Simulation summary

1. ZrTa2Si2C5 (P3m1): LDA electronic density of states near the Fermi level (within about 0.2 eV) 0.344 states/eV per atom